First-principles data

| formula | space group | case | method | remark | result |
|---|---|---|---|---|---|
| CaSb2 | - | (010) film, about 9 Å thick, with europium in place of the outermost calcium | PBE+U | - | density of electronic states g(E) within roughly 0.2 eV on either side of the Fermi level 0.521 states/eV per atom; degree of spin polarisation around EF 2.40 %; largest single-site spin moment (m_max) 6.736 μ_B |
| Re2SiGe | P21 | (100) surface, 9.7 Å film | DFT-PBE | - | density of electronic states g(E) within roughly 0.2 eV on either side of the Fermi level 0.705 states/eV per atom |
| Ce2NiSi3 (11-20) | P-6m2, no. 187 | slab thickness = 6.0 Å | DFT-r2SCAN | - | density of electronic states g(E) within roughly 0.2 eV on either side of the Fermi level 1.277 states/eV per atom |
| MoCu2Al | P4/mmm, no. 123 | - | DFT-PBE | - | density of electronic states g(E) within roughly 0.2 eV on either side of the Fermi level 0.309 states/eV per atom; mean Fermi velocity ⟨vF⟩ 6.189 10⁵ m/s |
| CuAl3 | Pm-3m | (111) surface, 9.0 Å film | DFT-PBE | - | density of electronic states g(E) within roughly 0.2 eV on either side of the Fermi level 0.380 states/eV per atom |
| Ti3Sn (001) | Cmcm, no. 63 | slab thickness = 4.7 Å | DFT-PBEsol | - | density of electronic states g(E) within roughly 0.2 eV on either side of the Fermi level 1.919 states/eV per atom |
| TaSiAs (100) | P4/nmm, no. 129 | slab thickness = 8.7 Å | DFT-PBE | - | density of electronic states g(E) within roughly 0.2 eV on either side of the Fermi level 0.462 states/eV per atom |
| Cu2Sb-type MnAlGe (100) | - | slab thickness = 5.8 Å | DFT-PBEsol | - | density of electronic states g(E) within roughly 0.2 eV on either side of the Fermi level 0.797 states/eV per atom; largest single-site spin moment (m_max) 2.416 μ_B |
| rock-salt ScP | Fm-3m | (110) surface, 7.4 Å film | DFT-PBEsol | - | density of electronic states g(E) within roughly 0.2 eV on either side of the Fermi level 0.225 states/eV per atom |
| bcc Mo (001) | - | slab thickness = 11.0 Å | r2SCAN+rVV10 | - | density of electronic states g(E) within roughly 0.2 eV on either side of the Fermi level 0.902 states/eV per atom |
| In | - | (110) film, thickness t ≈ 13 Å | DFT-PBEsol | - | density of electronic states g(E) within roughly 0.2 eV on either side of the Fermi level 0.566 states/eV per atom |
| Al2Cu (001) | Immm, no. 71 | slab thickness = 8.3 Å | RPBE | - | density of electronic states g(E) within roughly 0.2 eV on either side of the Fermi level 0.266 states/eV per atom |
| Ag | - | (0001) film, thickness t ≈ 10 Å | RPBE+D3+SOC | - | density of electronic states g(E) within roughly 0.2 eV on either side of the Fermi level 0.297 states/eV per atom |
| LaIn3 | - | (111) film, about 8 Å thick, with Pb for the outermost In | rev-vdW-DF2 | - | density of electronic states g(E) within roughly 0.2 eV on either side of the Fermi level 0.463 states/eV per atom |
| PtGe2 | Pnnm, no. 58 | - | rev-vdW-DF2 | - | density of electronic states g(E) within roughly 0.2 eV on either side of the Fermi level 0.377 states/eV per atom |
| 4H(b)-TaSe2 | - | sheet, layer count 5 | DFT-r2SCAN | - | density of electronic states g(E) within roughly 0.2 eV on either side of the Fermi level 0.558 states/eV per atom |
| pyrite IrO2 (110) | - | slab thickness = 5.2 Å | DFT-r2SCAN | doubtful: the cells may differ in a second way, such as a distortion that only some of them made, so their differences needn't come from the stated change | density of electronic states g(E) within roughly 0.2 eV on either side of the Fermi level 0.323 states/eV per atom |
| SnBi | - | (001) film, about 10 Å thick, with aluminum in place of the outermost tin | DFT-PBE | doubtful | density of electronic states g(E) within roughly 0.2 eV on either side of the Fermi level 0.555 states/eV per atom |
| Lu | P63/mmc | (0001) surface, 16.4 Å film | DFT-r2SCAN | - | density of electronic states g(E) within roughly 0.2 eV on either side of the Fermi level 2.098 states/eV per atom |
| MgIn2 | - | (010) film, ~9 Å thick ({001} of the parent tetragonal lattice), outermost In replaced by Ga | DFT (LDA) | - | density of electronic states g(E) within roughly 0.2 eV on either side of the Fermi level 0.398 states/eV per atom |
| NbSSe | P3m1, no. 156 | sheet, 1 ML | PBE+D3(BJ) | - | density of electronic states g(E) within roughly 0.2 eV on either side of the Fermi level 0.678 states/eV per atom |
| ordered Zr0.5Ti0.5Se1.5Te0.5 | Pm, no. 6 | - | DFT (LDA) | - | density of electronic states g(E) within roughly 0.2 eV on either side of the Fermi level 0.312 states/eV per atom |
| DyFe2Ge2 (100) | I4/mmm, no. 139 | slab thickness = 4.0 Å | DFT-PBE | - | density of electronic states g(E) within roughly 0.2 eV on either side of the Fermi level 1.778 states/eV per atom; degree of spin polarisation around EF -60.45 %; largest single-site spin moment (m_max) 4.432 μ_B |
| CoAg (10-10) | R-3m, no. 166 | slab thickness = 6.3 Å | DFT-PBE | - | density of electronic states g(E) within roughly 0.2 eV on either side of the Fermi level 1.169 states/eV per atom; degree of spin polarisation around EF -71.41 %; largest single-site spin moment (m_max) 1.858 μ_B |
| PtGe4 | P4/nbm, no. 125 | - | DFT-PBEsol | - | density of electronic states g(E) within roughly 0.2 eV on either side of the Fermi level 0.395 states/eV per atom |
| ZrTi2N3 | P-3m1 | (10-10) surface, 10.6 Å film | WC | - | density of electronic states g(E) within roughly 0.2 eV on either side of the Fermi level 0.489 states/eV per atom |
| Zr3N2 | R-3c, no. 167 | - | DFT-r2SCAN | - | density of electronic states g(E) within roughly 0.2 eV on either side of the Fermi level 0.386 states/eV per atom |
| MnP-type NiSi (001) | - | slab thickness = 8.4 Å | DFT (LDA) | - | density of electronic states g(E) within roughly 0.2 eV on either side of the Fermi level 0.506 states/eV per atom |
| HgTe (100) | I-4m2, no. 119 | slab thickness = 5.9 Å | r2SCAN+rVV10 | - | density of electronic states g(E) within roughly 0.2 eV on either side of the Fermi level 0.359 states/eV per atom |
| ordered Hf0.5Zr0.5STe | Pm, no. 6 | - | rev-vdW-DF2 | - | density of electronic states g(E) within roughly 0.2 eV on either side of the Fermi level 0.215 states/eV per atom |
| NiCu2 | Immm | (100) surface, 5.0 Å film | DFT-PBEsol | - | density of electronic states g(E) within roughly 0.2 eV on either side of the Fermi level 1.147 states/eV per atom |
| BN | - | (110) film, about 8 Å thick, with gallium in place of the outermost boron | DFT-PBEsol | - | density of electronic states g(E) within roughly 0.2 eV on either side of the Fermi level 0.198 states/eV per atom |